Simulation summary

Compound  Symmetry  Case  Method  Remark  Result
Mo2N  I41/amd  +2.4% shear strain between [110] and [001]  MACE-MPA-0 (machine-learned potential)  -  strain-induced change in total energy 1.098 meV/atom; τ 1.218 GPa
B1 In1 Ir2  Cmcm, #63  under uniaxial strain of +1% in the [010] direction, other dimensions fixed  DFT-r2SCAN  -  strain-induced change in total energy 1.472 meV/atom; tension-positive uniaxial stress 3.475 GPa
Sn3Ge2Si7  P3m1  -1% biaxial strain in the (11-20) plane  DFT-PBEsol  -  strain-induced change in total energy 2.292 meV/atom; average of the two in-plane principal stresses (tension taken as positive) -1.437 GPa
Ba2ScNbO6  Amm2  -1.5% biaxial strain in the (010) plane  DFT-PBEsol  -  strain-induced change in total energy 6.285 meV/atom; average of the two in-plane principal stresses (tension taken as positive) -4.666 GPa
Al3 Ga1 La2 Pd4  P-4m2, #115  -2.4% uniaxial deformation along [001]  r2SCAN+SOC  doubtful  strain-induced change in total energy 1.484 meV/atom
Mo1 Ta3 W2  Cmmm, #65  (100)-plane biaxial strain: +1%, cell clamped out of plane  DFT-PBEsol  doubtful  strain-induced change in total energy 5.563 meV/atom
Pb5STe2Se2  Imm2  +0.5% uniaxial strain along [010]  DFT-PBEsol  -  strain-induced change in total energy 0.272 meV/atom; tension-positive uniaxial stress 0.609 GPa
antiperovskite Ca3SnO  Pm-3m  +1.5% biaxial strain in the (110) plane  WC  -  strain-induced change in total energy 4.241 meV/atom; average of the two in-plane principal stresses (tension taken as positive) 2.039 GPa
SnGe3O8  C2/m  +2% uniaxial strain along [100], other dimensions held  PET-OMAD-S+D3(BJ) (machine-learned potential)  -  strain-induced change in total energy 3.235 meV/atom; tension-positive uniaxial stress 5.114 GPa
Cs1 F6 Ir1  R-3m, #166  under uniaxial strain of +1.5% in the [0001] direction, other dimensions fixed  MACE-MPA-0 (machine-learned potential)  -  strain-induced change in total energy 0.399 meV/atom; tension-positive uniaxial stress 0.397 GPa
SiSb4Te7  P-3m1  +1.2% biaxial strain in the (0001) plane  rev-vdW-DF2  -  strain-induced change in total energy 1.949 meV/atom; average of the two in-plane principal stresses (tension taken as positive) 0.834 GPa
Ga1 In1 Mg1 O6 Zn2  Pm, #6  (001)-plane biaxial strain: +1.5%, cell clamped out of plane  PET-OMat-S (machine-learned potential)  -  strain-induced change in total energy 5.590 meV/atom; average of the two in-plane principal stresses (tension taken as positive) 4.667 GPa
In3 Ni2  P-3m1, #164  -2.4% uniaxial deformation along [0001]  DFT-PBEsol  doubtful  strain-induced change in total energy 6.120 meV/atom
Pd7 Ta1  I4/mmm, #139  under biaxial strain of +1.5% in the (110) plane  SevenNet-0 (machine-learned potential)  -  strain-induced change in total energy 4.543 meV/atom; average of the two in-plane principal stresses (tension taken as positive) 3.051 GPa
Pb5 S1 Se4  C2/m, #12  under biaxial strain of +1% in the (001) plane  DFT-r2SCAN  -  strain-induced change in total energy 1.719 meV/atom; average of the two in-plane principal stresses (tension taken as positive) 0.976 GPa
Ba1 La2 Nb2 O9  I4/mmm, #139  -1% uniaxial deformation along [100]  PET-MAD-S 1.6+D3(BJ) (machine-learned potential)  -  strain-induced change in total energy 1.038 meV/atom; tension-positive uniaxial stress -2.409 GPa
B4 Ta3  Immm, #71  shear strain of +1.5% between the [100] and [001] directions  PET-OMat-S (machine-learned potential)  -  strain-induced change in total energy 1.477 meV/atom; τ 3.055 GPa
Ti2WAl2  C2/m  -2.4% biaxial strain in the (001) plane  EAM (force field)  doubtful: it relaxed to a cell whose proportions differ from the given one's by over 8%  strain-induced change in total energy 10.81 meV/atom; average of the two in-plane principal stresses (tension taken as positive) -4.299 GPa
platinum (Pt)  R-3m, #166  under biaxial strain of +1% in the (0001) plane  MEAM (force field)  -  strain-induced change in total energy 3.190 meV/atom; average of the two in-plane principal stresses (tension taken as positive) 3.321 GPa
Ni7 W1  Fm-3m, #225  +0.8% uniaxial deformation along [111]  MEAM (force field)  -  strain-induced change in total energy 0.866 meV/atom; tension-positive uniaxial stress 3.027 GPa
Sn7S6Se  R-3  +0.75% biaxial strain in the (11-20) plane  DFT-r2SCAN  -  strain-induced change in total energy 0.738 meV/atom; average of the two in-plane principal stresses (tension taken as positive) 0.660 GPa
Al1 Cu4  P2_13, #198  under biaxial strain of +2% in the (110) plane  PET-OMAD-S (machine-learned potential)  -  strain-induced change in total energy 6.045 meV/atom; average of the two in-plane principal stresses (tension taken as positive) 3.904 GPa
corrosive sublimate (HgCl2)  Pnma, #62  under biaxial strain of +4.5% in the (100) plane  PET-OMat-S+D3(BJ) (machine-learned potential)  -  strain-induced change in total energy 6.814 meV/atom; average of the two in-plane principal stresses (tension taken as positive) 0.759 GPa
Hg1 Pb3 Se2 Te2  Cmmm, #65  under biaxial strain of -1.2% in the (010) plane  GFN1-xTB (tight binding)  -  strain-induced change in total energy 6.370 meV/atom; average of the two in-plane principal stresses (tension taken as positive) -3.205 GPa